gaseous TiHF, name: fluorohydridotitanium
functional: PBE0-D3(BJ)//ωB97X-D3(BJ)
remark: not checked against measurements
vertical ionisation energy (VIE): 7.90 eV
adiabatic IP: 7.65 eV
vertical electron affinity (VEA): 0.62 eV